Simulation summary

amorphous Al₂O₃ surface with an OH density of 7.2 nm⁻², reaction O-H* + Ru(EtCp)2 → O-Ru(EtCp)* + EtCpH (Ru(EtCp)2 = bis(ethylcyclopentadienyl)ruthenium) at a full inhibitor layer of (dimethylamino)trimethylsilane (bound by SiMe3(NMe2) + H* → SiC3H9* + C2H7N; 2.7 per nm²), 10 Pa gas pressure, 1.11 nm² cell | transition-state theory on rev-vdW-DF2//r²SCAN+rVV10 (remark: not checked against measurements; a higher saddle may lie on the way; from a constrained structure, not a true saddle; one patch of a glass that a learned potential made; the slab has a lower form; with estimated vibrations) | log10 of net reaction events per site per second at 150 °C, disregarding competing reactions -38.0 | log10 of net reaction events per site per second at 250 °C, disregarding competing reactions -31.2 | log10 of net reaction events per site per second at 350 °C, disregarding competing reactions -26.6
amorphous SiO₂ surface with an OH density of 4.1 nm⁻², reaction O-H* + RuCpEt(CO)2 → O-RuEt(CO)2* + CpH (RuCpEt(CO)2 = dicarbonyl(cyclopentadienyl)(ethyl)ruthenium) at a full inhibitor layer of (dimethylamino)trimethylsilane (bound by SiMe3(NMe2) + H* → SiC3H9* + C2H7N; 2.8 per nm²), less one molecule per cell,, 10 Pa gas pressure, 1.45 nm² cell | transition-state theory on optB88-vdW//r²SCAN+rVV10 (remark: not checked against measurements; one patch of a glass that a learned potential made; the slab has a lower form; with estimated vibrations) | log10 of net reaction events per site per second at 150 °C, disregarding competing reactions -12.7 | log10 of net reaction events per site per second at 250 °C, disregarding competing reactions -10.0 | log10 of net reaction events per site per second at 350 °C, disregarding competing reactions -8.2
amorphous Si₃N₄ with surface densities of 4.3 NH₂ and 4.3 NH per nm², reaction [C2H3O2]* + Ru(EtCp)2 → EtCp* + [C2H3O2]Ru(EtCp) (Ru(EtCp)2 = bis(ethylcyclopentadienyl)ruthenium) at a full inhibitor layer of acetic acid (bound by AcOH + NH2* → C2H3O2* + NH3; 4.3 per nm²), 10 Pa gas pressure, 1.16 nm² cell | transition-state theory on HSE06-D3(BJ)//r²SCAN+rVV10 (remark: not checked against measurements; from a constrained structure, not a true saddle; its edge-sharing tetrahedra may be unusually reactive; one patch of a glass that a learned potential made; the final products' energy is unknown; the slab has a lower form; with estimated vibrations) | log10 of net reaction events per site per second at 150 °C, disregarding competing reactions -65.3 | log10 of net reaction events per site per second at 250 °C, disregarding competing reactions -53.1 | log10 of net reaction events per site per second at 350 °C, disregarding competing reactions -44.8
clean (0001) surface of ruthenium, reaction Ti(NMe2)4 → Ti(NMe2)3* + NMe2* (Ti(NMe2)4 = tetrakis(dimethylamido)titanium) at a full inhibitor layer of acetylacetone (enol) (bound by Hacac → C5H7O2* + ½ H2; 2.5 per nm²), 10 Pa gas pressure, 1.57 nm² cell | transition-state theory on optB88-vdW//r²SCAN+rVV10 (remark: not checked against measurements; from a constrained structure, not a true saddle; the inhibitors move aside, over an unknown barrier; the product can fall back, so it assumes a further step that takes 1 s; with estimated vibrations) | log10 of net reaction events per site per second at 150 °C, disregarding competing reactions -22.8 | log10 of net reaction events per site per second at 250 °C, disregarding competing reactions -22.3 | log10 of net reaction events per site per second at 350 °C, disregarding competing reactions -22.0
amorphous HfO₂ surface with an OH density of 6.7 nm⁻², reaction PCl3 → PCl2* + Cl*, 10 Pa gas pressure, 1.19 nm² cell | transition-state theory on HSE06-D3(BJ)//r²SCAN+rVV10 (remark: r2SCAN+rVV10 missed its lab check on sticking probabilities; an unconfirmed saddle; one patch of a glass that a learned potential made; other bonds change too; the product can fall back, so it assumes a further step that takes 1 s; with estimated vibrations) | log10 of net reaction events per site per second at 150 °C, disregarding competing reactions 4.2 | log10 of net reaction events per site per second at 250 °C, disregarding competing reactions 3.4 | log10 of net reaction events per site per second at 350 °C, disregarding competing reactions 2.7 | log10 of net reaction events per site per second at 450 °C, disregarding competing reactions 1.9
clean (110) surface of tungsten, reaction HfCp(OMe)3 → C8H13HfO3* + H* (by C-H scission; HfCp(OMe)3 = (cyclopentadienyl)trimethoxohafnium) at a full inhibitor layer of acetylacetone (enol) (bound by Hacac → C5H7O2* + ½ H2; 2.7 per nm²), less one molecule per cell,, 10 Pa gas pressure, 1.48 nm² cell | transition-state theory on r²SCAN+rVV10 (remark: not checked against measurements; from a constrained structure, not a true saddle; other bonds change too; with estimated vibrations) | log10 of net reaction events per site per second at 150 °C, disregarding competing reactions 2.7 | log10 of net reaction events per site per second at 250 °C, disregarding competing reactions 4.0 | log10 of net reaction events per site per second at 350 °C, disregarding competing reactions 4.0